cluster of 3 Fe atoms on the bare InP(110) surface, putative ground state, reactive adsorption included
functional: DFT-PBEsol
remark: the same calculation in r2SCAN+rVV10 missed its lab check; an atom lies within the surface; it reacts with the surface, and a lower structure may well be missing
island binding energy per atom with respect to well-separated adatoms (> 0 if bound): 0.54 eV
E_f/atom, referenced to the bulk metal: 0.82 eV
binding energy per atom relative to free atoms (positive = bound): 4.83 eV

Sb_3 on clean Si(100)-p(2×2) with buckled dimers, putative global minimum, unreacted with the surface
functional: r2SCAN+rVV10
remark: this method missed its lab check; the intact adatom is only metastable
island binding energy per atom with respect to well-separated adatoms (> 0 if bound): 0.32 eV
detachment energy of one atom to an isolated adatom: -0.54 eV

adsorbed magnesium cluster of 2 atoms on clean monoclinic HfO2(-111), putative global minimum, unreacted with the surface
functional: HSE06+D3(BJ)//r2SCAN+rVV10
remark: the same calculation in r2SCAN+rVV10 missed its lab check; rests on an intact structure that is metastable against reacting with the surface
island binding energy per atom with respect to well-separated adatoms (> 0 if bound): 0.01 eV
detachment energy of one atom to an isolated adatom: 0.01 eV

a 4-atom Sb cluster on bare cubic TaN(100), distorted, lowest form found, unreacted with the surface
functional: RPBE
remark: the same calculation in r2SCAN+rVV10 missed its lab check; a soft, vacancy-free slab, unlike the real crystal
island binding energy per atom with respect to well-separated adatoms (> 0 if bound): 0.50 eV
detachment energy of one atom to an isolated adatom: 0.78 eV

cluster of 3 Bi atoms on a MoSe2 monolayer, putative global minimum, unreacted with the surface
functional: r2SCAN+rVV10
remark: this method missed its lab check
island binding energy per atom with respect to well-separated adatoms (> 0 if bound): 1.39 eV
detachment energy of one atom to an isolated adatom: 2.15 eV
binding energy per atom relative to free atoms (positive = bound): 1.72 eV

cluster of 4 Re atoms on the bare GaAs(110) surface, putative global minimum, unreacted with the surface
functional: rev-vdW-DF2
remark: the same calculation in r2SCAN+rVV10 missed its lab check; may include a change of the surface itself; an atom lies within the surface; rests on an intact structure that is metastable against reacting with the surface
island binding energy per atom with respect to well-separated adatoms (> 0 if bound): 1.57 eV
E_f/atom, referenced to the bulk metal: 2.52 eV
binding energy per atom relative to free atoms (positive = bound): 5.56 eV
energy to split into supported clusters of 2 and 2 atoms: 2.90 eV

Sn_2/F-TiN(111) (full F layer on the next N sites), putative global minimum, unreacted with the surface
functional: RPBE
remark: the same calculation in r2SCAN+rVV10 missed its lab check; rests on an intact structure that is metastable against reacting with the surface; an idealized termination
island binding energy per atom with respect to well-separated adatoms (> 0 if bound): 1.11 eV
detachment energy of one atom to an isolated adatom: 2.21 eV

a 3-atom In cluster on Ag(111), lowest form found, unreacted with the surface
functional: r2SCAN+rVV10
remark: this method missed its lab check
island binding energy per atom with respect to well-separated adatoms (> 0 if bound): 0.21 eV
detachment energy of one atom to an isolated adatom: 0.40 eV
binding energy per atom relative to free atoms (positive = bound): 2.62 eV